Calculated properties

Formula, Space group, Method, Temperature coefficient of resistivity (TCR) due to electron-phonon scattering at 300 K [% per K]
Cu-Zn compound CuZn3, No. 194, DFT-PBEsol, 0.36
Re-Ni compound Re3Ni, No. 194, DFT-PBEsol, 0.37